| compound | space group | case | functional | remark | directional harmonic mean hole mass ⟨1/m_h*⟩⁻¹ [m0] |
|---|---|---|---|---|---|
| Zn2Mg2S3Se | Amm2 | (100) plane strained biaxially by +2% | GLLB-SC | - | 0.600 |
| TiSiC2 | P3m1 | -2.4% uniaxial strain along [11-20] | DFT-PBEsol | doubtful | 0.753 |